Computed values

PBEsol+DMFT predicts that La4Ni3Sb8 (space group P-4m2) has a largest lasting magnetic moment of any d shell in the paramagnetic regime of 0.075 μ_B and a largest instantaneous d-shell moment m_inst of 0.989 μ_B. PBEsol+DMFT gives ZrFeSb (space group P63mc) a largest lasting magnetic moment of any d shell in the paramagnetic regime of 0.891 μ_B, a largest instantaneous d-shell moment m_inst of 1.882 μ_B and a m*/m_band of 1.960.